Simulation summary

With DFT-r2SCAN, we obtain for a Zn atom (bonded to 4 O at 1.95 to 2.02 Å) in am-InGaZnO₄ (no defects, quench #3) (remark: such values missed their lab check; a learned potential made the glass) a quadrupole coupling C_Q of ⁶⁷Zn of -14.9 MHz and a field-gradient asymmetry η of 0.67. With LAK on r²SCAN geometries, we obtain for a Zn atom (bonded to 4 O at 1.93 to 2.08 Å) in amorphous ternary oxide containing indium and zinc in a mole ratio of 1 to 3 (no defects, quench #1) (remark: such values missed their lab check; a learned potential made the glass) a quadrupole coupling C_Q of ⁶⁷Zn of -20.6 MHz. With r²SCAN with semicore states, we obtain for a Zn atom (bonded to 3 O at 1.88 to 1.96 Å) in amorphous InGaZnO_x (In/Ga/Zn molar ratio 1/2/1) (no defects, quench #3) (remark: such values missed their lab check; a learned potential made the glass) a quadrupole coupling C_Q of ⁶⁷Zn of 52.1 MHz. With HSE06 on r²SCAN geometries, we obtain for a Zn atom (bonded to 4 O; 2.62 Å from the defect) at an O vacancy (charge +2; the missing O was bonded to 1 Ga and 2 Zn; nearest metals Zn at 2.4 Å, Zn at 2.6 Å, Ga at 2.8 Å, Ga at 3.4 Å and Ga at 3.4 Å) in amorphous In-Ga-Zn oxide (In:Ga:Zn = 1:3:2) (remark: such values missed their lab check; a learned potential made the glass) a quadrupole coupling C_Q of ⁶⁷Zn of -33.4 MHz. Calculations on a Zn atom (bonded to 5 O at 2.00 to 2.17 Å) in amorphous InGaZnO_x (In/Ga/Zn molar ratio 3/1/2) (no defects, quench #3) with HSE06 on r²SCAN geometries (remark: such values missed their lab check; a learned potential made the glass; the sign means little, as η is near 1) yield a quadrupole coupling C_Q of ⁶⁷Zn of -17.1 MHz. With r²SCAN with semicore states, we obtain for a Zn atom (bonded to 4 O at 1.93 to 2.03 Å) in amorphous In-Ga-Zn oxide (In:Ga:Zn = 1:1:2) (defect-free, quenched sample 3) (remark: such values missed their lab check; a learned potential made the glass; the sign means little, as η is near 1) a quadrupole coupling C_Q of ⁶⁷Zn of -16.3 MHz. Calculations on a Zn atom (bonded to 5 O; 3.11 Å from the defect) at interstitial H (charge +1; as a hydroxyl; nearest metals Zn at 2.3 Å, Zn at 2.6 Å, In at 2.6 Å, In at 2.6 Å and Ga at 2.8 Å) in amorphous InGaZnO_x (In/Ga/Zn molar ratio 5/1/3) with HSE06 on r²SCAN geometries (remark: such values missed their lab check; a learned potential made the glass) yield a quadrupole coupling C_Q of ⁶⁷Zn of 17.8 MHz. With DFT-r2SCAN, we obtain for a Zn atom (bonded to 5 O; 2.49 Å from the defect) at interstitial H (charge -1; as a hydroxyl; nearest metals In at 2.4 Å, Zn at 2.5 Å, In at 2.6 Å, Zn at 2.6 Å and Ga at 3.5 Å) in amorphous InGaZnO_x (In/Ga/Zn molar ratio 1/1/4) (remark: such values missed their lab check; a learned potential made the glass; it may ionize in a larger cell; metals trap two of the electrons, and in HSE06 such forms are almost never as stable as charge +1) a quadrupole coupling C_Q of ⁶⁷Zn of 11.9 MHz and a field-gradient asymmetry η of 0.46.